{"compound": "IGZO", "space_group": "P2/m", "system": "N on the O site adjacent to an In-site vacancy, Ga and Zn ordered in rows, charge -1, spin 1/2, on the In site with 6 O at a mean 2.19 Å and the O site with 1 Ga and 3 In at a mean 2.15 Å, about C1 symmetry, nucleus: In with 5 O at 2.03 to 2.18 Å, 3.34 Å from the atom with the most spin", "method": "DFT-HSE06", "remark": "this charge is never the stable one; the isotropic part lacks core polarization", "A(¹¹⁵In) principal value (smallest in magnitude) [MHz]": -4.02, "indium-115 hyperfine tensor eigenvalue with the second-largest absolute value [MHz]": -7.32, "¹¹⁵In HFC tensor principal value of greatest magnitude [MHz]": -7.42}
{"compound": "cubic indium oxide", "system": "Cd on the In site, charge 0, spin 1/2, on the In site with 6 O at a mean 2.19 Å, about C2 symmetry, nucleus: In with 6 O at 2.13 to 2.23 Å, 2.22 Å from the atom with the most spin, mean of 2 alike", "method": "DFT-HSE06", "remark": "the isotropic part lacks core polarization", "A(¹¹⁵In) principal value (smallest in magnitude) [MHz]": -63.4, "indium-115 hyperfine tensor eigenvalue with the second-largest absolute value [MHz]": -64.6, "¹¹⁵In HFC tensor principal value of greatest magnitude [MHz]": -65.8}